DFT results

DFT (PBEsol) run on MoTaCN (P3m1, No. 156) (remark: doubtful) finished: Fermi velocity averaged over the Fermi surface = 3.655 10⁵ m/s
MS2 run on ordered Hf0.5Zr0.5N (P-6m2, No. 187) (remark: doubtful) finished: Fermi velocity averaged over the Fermi surface = 4.818 10⁵ m/s
DFT (PBEsol) run on niobium phosphide (P63/mmc, No. 194), NiAs-type before relaxation (remark: doubtful) finished: Fermi velocity averaged over the Fermi surface = 3.238 10⁵ m/s
DFT (PBE) run on B2 ZrRu (Pm-3m), at 4 GPa (remark: doubtful) finished: Fermi velocity averaged over the Fermi surface = 6.573 10⁵ m/s